Simulation summary

[HSE06] Cu2Ta4O11 in C2/c: formation energy per atom = -2.49 eV per atom
[r2SCAN] Fe2La2NSi2 in C2/m: formation energy per atom = -0.75 eV per atom